Simulation summary

## SiHI2 adsorbed on Si-terminated CoSi2(111) precovered with 2.7 Me-amd per nm², 1.49 nm² cell, Me-amd: N,N'-dimethylacetamidinate
rev-vdW-DF2 results
remark: the layer rearranges into a higher form than its reference, and a lower one may exist; the layer has a lower arrangement that the search missed
net Bader charge of the adsorbate: -0.46 e
adsorption-induced work function change: 0.85 eV
highest harmonic wavenumber of the adsorbate: 2038 1/cm